First-principles data

Crystal  Symmetry  Case  Method  Remark  Theoretical VBM–CBM gap [eV]
monoclinic ordered Sn0.375Ge0.625Te  Cm  -  r2SCAN+rVV10  doubtful: the gap is so narrow that the bands may be crossed or inverted  0.14
hexagonal Sn2Sc6Si  P-62m  (10-10) facet, t_film = 19.9 Å  HSE06  -  0.00